With r2SCAN+U, we obtain for MgFe2Cr3O8 (#8) a volume of 11 Å³/atom.
With r²SCAN, we obtain for SrGaH5 (Pnma) a mean Bader basin volume (Sr) of 19.1 Å³, a mean Bader basin volume (Ga) of 14.7 Å³ and a mean Bader basin volume (H) of 10.9 Å³.
With HSE06, we obtain for Li4PdP2S8 (#2) a calculated band gap of 2.7 eV.
Calculations on NiPt (#35) with r²SCAN yield a nearest neighbours (Ni–Ni) of 2.43 Å and a nearest neighbours (Ni–Pt) of 2.48 Å.
Calculations on SrMn(PO4)2 (P-3) with r2SCAN+U yield a mean Bader charge (Sr) of 1.72 e, a mean Bader charge (Mn) of 2.14 e, a mean Bader charge (P) of 3.87 e and a mean Bader charge (O) of -1.45 e.
With r2SCAN+U, we obtain for Ag2Cu2F5 (#74) a mean Bader basin volume (Ag) of 17.6 Å³, a mean Bader basin volume (Cu) of 10.4 Å³ and a mean Bader basin volume (F) of 11.7 Å³.
With r²SCAN, we obtain for LaMgPt (#189) a volume of 24 Å³/atom.
Calculations on TlPb2LaBr8 (#10) with r2SCAN+rVV10 yield a distance to the next valence band of 0.42 eV.
Calculations on Sr2ScP2 (#72) with r2SCAN+rVV10 yield a nearest neighbours (Sc–P) of 2.62 Å and a nearest neighbours (Sr–P) of 3.02 Å.
Calculations on BiNiNpO6 (P-31c) with r2SCAN+U yield a quadrupole coupling size (Ni) of 3.92 MHz, a highest NQR line (Ni) of 1.96 MHz, a field gradient Vzz (O) of -4.55 ×10²¹ V/m², a field gradient's asymmetry (O) of 0.61, a quadrupole coupling size (O) of 2.81 MHz and a highest NQR line (O) of 0.794 MHz.
With r2SCAN+U, we obtain for Fr2Pu2O7 (#12) a calculated least direct gap of 1.44 eV and a calculated band gap with spin-orbit coupling of 1.22 eV.
Calculations on Cu2Zn3 (P-3m1) with r²SCAN yield a wavelength (dip in reflectance) of 420 nm and a reflectance (dip in reflectance) of 47 %.